Simulation summary

With r²SCAN, we obtain for BaIn₂TeSe₃ (space group C2) a highest zone-centre vibration of the computed cell of 230.6 cm⁻¹ and an energy of mixing from BaIn2Te4 and BaIn2Se4 in the I422 structure of 11.52 meV/atom.
With MACE-MPA-0 (machine-learned potential), we obtain for CdCu₂O₃ (space group Pmmn) a highest zone-centre vibration of the computed cell of 514.2 cm⁻¹.
With GFN1-xTB (tight binding), we obtain for SnSi2Ge4C (space group Pm) a highest zone-centre vibration of the computed cell of 506.0 cm⁻¹ and an energy of mixing from SnSi6C and SnGe6C in the Pm structure of 47.08 meV/atom.
Calculations on PbZnTe₂ (space group Cm) with rVV10 yield a highest zone-centre vibration of the computed cell of 192.1 cm⁻¹.
With SevenNet-l3i5 (machine-learned potential), we obtain for cubic perovskite BaTiO₃ a highest zone-centre vibration of the computed cell of 715.1 cm⁻¹.
Calculations on CrF₄ (space group P2₁/c) with rVV10 yield a highest zone-centre vibration of the computed cell of 724.8 cm⁻¹ and a largest spin moment on one atom of 1.649 μB.
Calculations on Cs₂NaLuF₆ (space group Fm-3m) with HISS+SOC yield a highest zone-centre vibration of the computed cell of 481.8 cm⁻¹.
Calculations on CdPb2HgSTe3 (space group Pm) with DFT-LDA yield a highest zone-centre vibration of the computed cell of 268.5 cm⁻¹.
Calculations on InGa₃Al₂P₄As₂ (space group Cm) with GFN1-xTB (tight binding) yield a highest zone-centre vibration of the computed cell of 405.0 cm⁻¹.
With r²SCAN, we obtain for AgMnInTe3 (space group P1) (-1.5% biaxial strain in the (100) plane) a highest zone-centre vibration of the computed cell of 199.3 cm⁻¹, a largest spin moment on one atom of 4.445 μB, an energy relative to the unstrained cell of 2.315 meV/atom and a mean in-plane stress, positive in tension of -0.748 GPa.
Calculations on Ga₂STe₂ (space group Cc) with GGA-PBEsol yield a highest zone-centre vibration of the computed cell of 362.1 cm⁻¹ and a hole mass (harmonic mean over directions) of 0.343 m_e.
Calculations on BP (space group P63/mmc) with DFT-LDA yield a highest zone-centre vibration of the computed cell of 972.9 cm⁻¹.
Calculations on Cd₄ZnHgSe₆ (space group P1) with revPBE0 yield a highest zone-centre vibration of the computed cell of 189.7 cm⁻¹ and an energy of mixing from Cd2HgSe3 and Cd2ZnSe3 in the Cc structure of 2.908 meV/atom.
With HSE, we obtain for Sn2PbC (space group I-42d) a highest zone-centre vibration of the computed cell of 512.8 cm⁻¹.
With HSE06+D3(BJ), we obtain for YFAt2 (space group Cm) a highest zone-centre vibration of the computed cell of 277.0 cm⁻¹.
Calculations on LaTeCl (space group Pmmn) with r²SCAN+D3(BJ) yield a highest zone-centre vibration of the computed cell of 207.5 cm⁻¹.
Calculations on Sn2TeSe2S4 (space group C2) with DFT-LDA yield a highest zone-centre vibration of the computed cell of 308.9 cm⁻¹.
With GGA-PBEsol, we obtain for B4 MgO a highest zone-centre vibration of the computed cell of 554.7 cm⁻¹.
With r²SCAN, we obtain for In₂SeBr₆ (space group I4/m) a highest zone-centre vibration of the computed cell of 206.2 cm⁻¹.
With r²SCAN, we obtain for ordered Ta₀.₅Nb₀.₅As₁.₂₅P₀.₇₅ (space group P1) a highest zone-centre vibration of the computed cell of 359.9 cm⁻¹ and an energy of mixing from TaNbAs4 and TaNbP4 in the Cm structure of 20.38 meV/atom.
Calculations on ordered CuGa₀.₅Al₀.₅Se₁.₅S₀.₅ (space group P1) with HSE yield a highest zone-centre vibration of the computed cell of 412.7 cm⁻¹ and an energy of mixing from Cu2GaAlSe4 and Cu2GaAlS4 in the I-4 structure of 4.531 meV/atom.
Calculations on AlSe (space group Immm) with SevenNet-l3i5 (machine-learned potential) yield a highest zone-centre vibration of the computed cell of 285.8 cm⁻¹.
Calculations on Sc₂CuAgSe₄ (space group Cm) with HSE yield a highest zone-centre vibration of the computed cell of 282.3 cm⁻¹ and an energy of mixing from ScCuSe2 and ScAgSe2 in the C2/m structure of 22.25 meV/atom.
Calculations on ZrGa₂Al₃ (space group P-4m2) with PET-OMat-S (machine-learned potential) yield a highest zone-centre vibration of the computed cell of 320.6 cm⁻¹.
With HSE06+D3(BJ), we obtain for SiGe2P3 (space group P-1) a highest zone-centre vibration of the computed cell of 507.8 cm⁻¹ and an energy of mixing from SiP and GeP in the R-3m structure of 1.270 meV/atom.
With PET-OMat-S (machine-learned potential), we obtain for Zr₄NiCo (space group I422) a highest zone-centre vibration of the computed cell of 201.9 cm⁻¹.
With PET-OMAD-S (machine-learned potential), we obtain for ordered Ga₀.₂₅Al₀.₇₅P₀.₅As₀.₅ (space group Cmm2) a highest zone-centre vibration of the computed cell of 412.3 cm⁻¹.
With rVV10, we obtain for P₂S₃ (space group P-1) (keeping the As₂S₃ lattice) a highest zone-centre vibration of the computed cell of 451.7 cm⁻¹.
Calculations on CsCuPo (space group P4/nmm) with GGA-PBEsol yield a highest zone-centre vibration of the computed cell of 114.2 cm⁻¹.
With r²SCAN+D3(BJ), we obtain for Nb₂O₅ (space group P2₁/m) a highest zone-centre vibration of the computed cell of 987.7 cm⁻¹.
With r²SCAN, we obtain for Cs2RbKS2 (space group P-4m2) a highest zone-centre vibration of the computed cell of 178.7 cm⁻¹ and an energy of mixing from Rb3KS2 and Cs3KS2 in the P-4m2 structure of 11.13 meV/atom.
With GGA-PBEsol, we obtain for InVO4 (space group I41/amd) a highest zone-centre vibration of the computed cell of 908.7 cm⁻¹.